Computed values

## Sr₂MgCuZn₂ [Ibam]
r²SCAN results
Vzz at the Sr nucleus: -3.12 ×10²¹ V/m²
electric field gradient asymmetry η at the strontium nucleus: 0.07
Sr NQCC (absolute value): 23.0 MHz
max. NQR freq. (Sr): 3.83 MHz
Vzz at the Mg nucleus: 1.34 ×10²¹ V/m²
electric field gradient asymmetry η at the magnesium nucleus: 0.38

## Y2Rh [C2/m]
r²SCAN results
Vzz at the Rh nucleus: 5.44 ×10²¹ V/m²
electric field gradient asymmetry η at the rhodium nucleus: 0.51

## K₄RhIr₃S₈ [R-3m]
r²SCAN results
Vzz at the Rh nucleus: 2.91 ×10²¹ V/m²
electric field gradient asymmetry η at the rhodium nucleus: 0.00

## RbSnGeCl₅ [C2/c]
r²SCAN+rVV10 results
Vzz at the Ge nucleus: -6.01 ×10²¹ V/m²
electric field gradient asymmetry η at the germanium nucleus: 0.29
Ge NQCC (absolute value): 28.5 MHz
max. NQR freq. (Ge): 4.72 MHz

## Sr₂PdGe [R3m]
r²SCAN+rVV10 results
Vzz at the Pd nucleus: 11.9 ×10²¹ V/m²
electric field gradient asymmetry η at the palladium nucleus: 0.00
Pd NQCC (absolute value): 189 MHz
max. NQR freq. (Pd): 56.8 MHz
Vzz at the Ge nucleus: 2.73 ×10²¹ V/m²
electric field gradient asymmetry η at the germanium nucleus: 0.00

## YScZn₄ [Immm]
r²SCAN results
Vzz at the Y nucleus: -3.83 ×10²¹ V/m²
electric field gradient asymmetry η at the yttrium nucleus: 0.19
Vzz at the Sc nucleus: -1.70 ×10²¹ V/m²
electric field gradient asymmetry η at the scandium nucleus: 0.51
Sc NQCC (absolute value): 9.02 MHz
max. NQR freq. (Sc): 1.88 MHz

## NiRh₂InC [P4/mmm]
r²SCAN results
Vzz at the In nucleus: -5.55 ×10²¹ V/m²
electric field gradient asymmetry η at the indium nucleus: 0.00
In NQCC (absolute value): 104 MHz
max. NQR freq. (In): 17.3 MHz
Vzz at the C nucleus: 0.17 ×10²¹ V/m²
electric field gradient asymmetry η at the carbon nucleus: 0.00

## Ba2PdZn3Ga4 [P-4m2]
r²SCAN results
Vzz at the Ba nucleus: 2.77 ×10²¹ V/m²
electric field gradient asymmetry η at the barium nucleus: 0.58
Ba NQCC (absolute value): 15.8 MHz
max. NQR freq. (Ba): 8.33 MHz
Vzz at the Pd nucleus: 10.2 ×10²¹ V/m²
electric field gradient asymmetry η at the palladium nucleus: 0.00